compound & space group & case & theory & remark & result \\
\hline
B$_{12}$Ba$_2$LiNaSe$_2$ & C222$_1$ & - & r²SCAN & - & bulk modulus 75 GPa \\
Al$_3$MnSc$_2$ & P6$_3$/mmc & - & r²SCAN & - & net moment 0.56 μB per atom \\
KNa3SiO4 & P-1 & (110) surface & r²SCAN & - & surface energy 0.63 J/m² \\
BNTi$_2$(010) slab & Cmcm & - & r²SCAN & - & work function 2.69 eV \\
AgCdTe$_3$Zn & C2/m & - & r2SCAN+rVV10 & - & density 6.18 g/cm³; energy above competing phases 101 meV/atom; cohesive energy 2.55 eV/atom; states at Fermi level 0.35 per eV per atom \\
O$_9$ScSr$_2$V$_2$ & P2$_1$/m & - & r²SCAN & - & shear modulus 36 GPa; Young's modulus 92 GPa \\
LiGdAg8Cd2Sn4Se8S8 & C2 & - & r2SCAN+rVV10 & the magnetic order is undecided & largest atomic moment 6.97 μB; magnetisation 0.10 T; lead of parallel spins over the best other order -2 meV per magnetic atom \\
β-ZrSi & Cmcm & (111) surface & r²SCAN & - & adsorption energy of whole NH3 in r2SCAN -1.04 eV \\
HfO$_4$Sn(111) slab & P2$_1$2$_1$2 & - & r²SCAN & - & surface energy 1.50 J/m² \\
La2Zn2O5 & Pnma & - & HSE06 & - & theoretical least direct gap 3.40 eV \\
Mg4As2O & I4/mmm & - & r2SCAN+rVV10 & - & energy of formation -1.35 eV per atom \\
Ba$_2$MnO$_3$(10-1) slab & C2/c & - & r2SCAN+U & - & ionization potential 2.72 eV \\
Bi$_5$FN$_4$O$_{19}$Pb & P1 & - & optB86b-vdW & - & energy of formation -0.94 eV per atom \\
Al$_7$Au$_3$Ca & R-3c & - & r²SCAN & - & net moment 0.00 μB per atom \\
Hf$_7$N$_{10}$Sc & Pm & - & r²SCAN & - & density 10.38 g/cm³; cohesive energy 7.29 eV/atom; states at Fermi level 0.072 per eV per atom \\
CsSc$_2$Se$_3$ & P-3m1 & - & r²SCAN & - & shear modulus 32 GPa; Young's modulus 81 GPa \\
gadolinium zirconate pyrochlore & - & - & HSE06 & - & theoretical least direct gap 4.71 eV \\
BaMg$_4$N$_4$Sr(0001) slab & P-3m1 & - & r²SCAN & - & ionization potential 1.55 eV \\
Bi$_2$O$_4$Pb & I4/mmm & - & r2SCAN+rVV10 & - & net moment 0.00 μB per atom \\
Ir36Zn36B & P3m1 & - & r²SCAN & - & net moment 0.00 μB per atom \\
wurtzite InSb & P63mc & (11-20) surface & r2SCAN+rVV10 & - & surface energy 0.49 J/m² \\
AgCsS$_2$SeZr & P2$_1$/m & - & a fit to the RPA's screening (on r2SCAN's bands) & - & inverse range of the screening 1.23 Å⁻¹ \\
Be$_3$Cd$_4$S$_8$Zn & Pc & - & r2SCAN+rVV10 & - & density 4.22 g/cm³; energy above competing phases 23 meV/atom; cohesive energy 3.66 eV/atom \\
AuPb$_4$Pt$_3$ & P-3m1 & - & r²SCAN & - & theoretical band gap 0.00 eV \\
Ge$_{19}$Si$_{12}$Sn & I-43m & - & r²SCAN & - & volume 22.0 Å³ per atom \\
CsF$_3$V & P6$_3$/mmc & - & r2SCAN+U & - & net moment 0.00 μB per atom \\
Ca6La6NiGe11 & P21/m & - & r²SCAN & the magnetic order is undecided & net moment 0.02 μB per atom \\
La2ScAlO6 & R-3 & - & r²SCAN & - & energy of formation -3.71 eV per atom \\
Ni$_4$Pd$_4$W$_3$ & Immm & - & r²SCAN & - & energy of formation -0.02 eV per atom \\
CrVO3 & R-3 & - & r2SCAN+U & - & overpotential of oxygen evolution 0.55 V; free energy of the step from OH to O 1.08 eV; free energy of adsorbed OH 0.29 eV \\
Mo3Pd25In4 & Fm-3m & - & r²SCAN & - & shear modulus 52 GPa; Young's modulus 142 GPa \\
Fe$_{16}$Hf$_3$Sc$_4$Zr & P-43m & - & r²SCAN & - & shear modulus 84 GPa; Young's modulus 209 GPa \\